First-principles data

DFT-HSE06 run on Ge dangling bond bonded to two Si atoms and one Ge atom near the interface between SiO₂ and fully relaxed Si₀.₇₅Ge₀.₂₅(001), 1.4 Å into the Si0.75Ge0.25 from interface 1, total charge +1, reaction: Ge-H + H on an anion → bare Ge + H2 (remark: one path at one site in one model; the reactants have a lower arrangement; this method missed its lab check) finished: E_IS relative to isolated DB⁰ + H₂(g) + h⁺ at the Si₀.₇₅Ge₀.₂₅ VBM = 0.26 eV